Simulation summary

WN2 (P6_3/mmc, #194), uniaxial [0001] strain of -1.2%
functional: DFT-PBE
⟨ε⊥⟩: 0.328 %

CuScS2 (P3m1, #156), uniaxial [0001] strain of -1.6%
functional: DFT-PBEsol
⟨ε⊥⟩: 0.444 %

In2Ga5AlP8 (P3m1), +2% uniaxial strain along [1-100]
functional: DFT-PBEsol
⟨ε⊥⟩: -0.456 %

MoYSe3 (P3m1, #156), uniaxial [11-20] strain of -1.5%
functional: PBE+D3(BJ)
⟨ε⊥⟩: 0.491 %

NaYPd10 (P6/mmm), +1.6% uniaxial strain along [0001]
functional: DFT-PBEsol
⟨ε⊥⟩: -0.467 %

LiMnAs (P4/nmm), -1% uniaxial strain along [110]
functional: DFT-PBEsol
⟨ε⊥⟩: 0.166 %

NbTaLiAgO6 (R3, #146), uniaxial [0001] strain of -1%
functional: DFT-PBE
⟨ε⊥⟩: 0.267 %

Ru2YP2 (I4/mmm, #139), uniaxial [001] strain of +1%
functional: DFT-r2SCAN
⟨ε⊥⟩: -0.190 %

Ga2InAlS6 (R3, #146), uniaxial [11-20] strain of +1.5%
functional: DFT (LDA)
⟨ε⊥⟩: -0.489 %

WTaS2Se2 (P3m1, #156), uniaxial [11-20] strain of +0.75%
functional: PBE+D3(BJ)
⟨ε⊥⟩: -0.134 %

WZrHfC (P-6m2, #187), uniaxial [0001] strain of -1%
functional: DFT-r2SCAN
⟨ε⊥⟩: 0.238 %

Fe5B2Si (I4/mcm, #140), uniaxial [001] strain of +0.75%
functional: DFT-PBE
⟨ε⊥⟩: -0.220 %

Al4In3P3As4 (R3m, #160), uniaxial [0001] strain of -0.8%
functional: DFT-PBEsol
⟨ε⊥⟩: 0.186 %

IrNiCu4Ga4 (P4mm), -0.75% uniaxial strain along [001]
functional: DFT-PBEsol
⟨ε⊥⟩: 0.366 %

TaWC2 (R-3m), +2.4% uniaxial strain along [0001]
functional: DFT-PBE
⟨ε⊥⟩: -0.689 %

NbSrSbS6 (P312, #149), uniaxial [0001] strain of +1.5%
functional: DFT (LDA)
⟨ε⊥⟩: -0.308 %